Calculations on tetragonal PdNiCuSi (space group I-4m2) (fixed PdNiCuGa cell) with HSE06 yield a calculated energy band gap of 0.00 eV. With r²SCAN, we obtain for orthorhombic AgInSb (space group Ima2) a calculated energy band gap of 0.00 eV. Calculations on hexagonal ZrAuZn4 (space group P6/mmm) (biaxial ε∥ = +1.6%, (11-20) plane) with r²SCAN yield a lowest optical phonon frequency at Γ (imaginary shown as negative) of 62.96 cm⁻¹. Calculations on hexagonal Ba3NAs (space group P63/mmc) with PET-OMAD-S+D3(BJ) (machine-learned potential) yield a formation energy from the elements of -0.90 eV/atom. With rVV10, we obtain for trigonal ordered Hf0.5Zr0.5SeTe (space group P-3m1) a formation energy from the elements of -1.03 eV/atom. With vdW-DF2, we obtain for tetragonal TaPt8 (space group I4/mmm) (+1.6% uniaxial deformation along [100], cell otherwise fixed) a density of states N(E) averaged over approximately EF ± 0.2 eV of 1.036 states/eV per atom, an E_strained − E_unstrained of 3.221 meV per atom and a uniaxial stress (+ tensile, − compressive) of 3.555 GPa. Calculations on cubic ZrFeRhGa (space group F-43m) (under an applied pressure of 6 GPa) with PET-OMAD-S (machine-learned potential) yield a lowest optical phonon frequency at Γ (imaginary shown as negative) of 199.9 cm⁻¹. Calculations on tetragonal BSi2As (space group I-42d) ((100) in-plane biaxial strain of +1%, no out-of-plane cell relaxation) with HSE06 yield a calculated energy band gap of 0.63 eV.